Calculations on the N(O) defect in hexagonal lanthanum sesquioxide (charge -1, at a 4-fold site of O, C3v symmetry) with r²SCAN yield a ⟨d(N–La)⟩ over 4 La neighbors of the defect N of 2.343 Å and a total magnetic moment (spin contribution) of 0 μ_B.
Calculations on the Li(i)–N(O) complex in m-hafnium(IV) oxide (charge -1, spin 1/2, on the O site with 4 Hf at a mean 2.20 Å, about C1 symmetry, nucleus: Hf with 7 O at 2.05 to 2.24 Å, 3.41 Å from the atom with the most spin) with HSE (remark: hardly checked against measurements for such a metal; this charge is never the stable one; the orbital term is left out, and may be large; the isotropic part lacks core polarization) yield an A_iso(¹⁷⁷Hf) of 23.5 MHz and a ¹⁷⁷Hf anisotropic hyperfine parameter b (A∥ = a + 2b) of -1.00 MHz.
Calculations on cubic hafnium(IV) carbide (Fm-3m) (in tension along [110], other stresses relaxed) with GGA-PBEsol yield a true tensile stress σ at ε = 1% of 4.34 GPa, a true tensile stress σ at ε = 2.5% of 10.5 GPa, a true tensile stress σ at ε = 5% of 20.1 GPa, a true tensile stress σ at ε = 7.5% of 28.5 GPa, a true tensile stress σ at ε = 10% of 35.8 GPa and a true tensile stress σ at ε = 12.5% of 42.1 GPa.
With LAK on r²SCAN geometries, we obtain for an O atom (bonded to 4 Zn; 3.93 Å from the defect) at interstitial H (charge -1; as a hydroxyl; nearest metals Zn at 2.5 Å, Zn at 2.6 Å, Zn at 2.6 Å, Zn at 2.7 Å and In at 2.7 Å) in a-InZnO (In:Zn = 1:5) (remark: such values missed their lab check; a learned potential made the glass; it may ionize in a larger cell; metals trap two of the electrons, and in HSE06 such forms are almost never as stable as charge +1; includes a lasting rearrangement of the glass; the sign means little, as η is near 1) a nuclear quadrupole coupling constant C_Q of ¹⁷O of 2.78 MHz.
Calculations on a surface Mo atom (bonded to 10 Mo, and to I of the adsorbate; level with the adsorbate-free surface's top heavy atom; one of 2 alike) beside intact adsorbed HI on bare Mo(110) (coverage 0.89 per nm²) with PBEsol ΔSCF on r²SCAN+rVV10 geometries (remark: its lab check passed, but had no case like this; at best metastable, as a reacted form is lower) yield a BE(Mo 3d5/2) relative to the Fermi edge with single-line experimental calibration of 227.69 eV and a ΔBE(Mo 3d5/2) vs. the substrate peak of -0.21 eV.
Calculations on an In atom (bonded to 6 O; 3.25 Å from the defect) at interstitial H (charge -1; as a hydroxyl; nearest metals In at 2.4 Å, In at 2.5 Å, In at 2.7 Å, In at 2.9 Å and Ga at 3.2 Å) in amorphous In-Ga-Zn oxide (In:Ga:Zn = 10:1:1) with r²SCAN (remark: not checked against measurements; a learned potential made the glass; it may ionize in a larger cell; metals trap two of the electrons, and in HSE06 such forms are almost never as stable as charge +1; includes a lasting rearrangement of the glass; without the cell's charged background, about 0.2 eV higher per unit of positive charge; with the core hole its sign may differ) yield an In 1s XPS binding energy shift (initial-state approximation) referenced to the mean of all In sites in the defect-free film of 0.75 eV and an In 1s binding energy shift in the initial-state approximation, relative to the same atom without the defect of -0.01 eV.
With ωB97X-D3(BJ), we obtain for the bimolecular gas-phase exchange NbCl5 + GeH4 → NbHCl4 + GeH3Cl a S(TS) − S(separated reactants) at 298 K and 1 bar on the singlet spin surface of -137.6 J/(mol K) and a ZPVE term in the enthalpy barrier for the singlet channel with respect to infinitely separated reactants of 6.2 kJ mol⁻¹.
Calculations on the reaction Ti* + 4 F* + NH3(g) → Ti vacancy + TiF4(NH3)(g) at a top Ti atom (originally bonded to 4 O and 2 F) on fluorinated anatase TiO2(101) carrying 10.3 F/nm² (1.16 nm² cell) with r²SCAN+rVV10 (remark: not checked against measurements) yield an overall ΔE per removed atom of 2.69 eV.